DFT results

α-Al2O3(0001) originally bare, then O → 2 Cl substitution at 5.1 per nm², recoil ejection of AlCl from the surface, kick along the outward normal to the group fragment of 1 Al and 1 Cl as a whole with ligands that it shared with its neighbours, which has 2 Al-O, 2 Al-Cl and 1 Cl-Al bonds to the surface and whose Al lies 4.32 Å below the highest atom, 1.37 nm² cell at 0 K
functional: r2SCAN
mean Al–O anchoring bond length, pre-kick: 1.81 Å
mean Al–Cl anchoring bond length, pre-kick: 2.33 Å
Cl–Al internuclear separation for the bond holding it to the surface before the recoil is applied: 2.43 Å
Al-Cl bond length within the group before the kick: 2.17 Å
net Bader (AIM) charge on the group in the pre-recoil state: 1.64 e
net atomic charge from Bader analysis of the Al atom about to be kicked: 2.44 e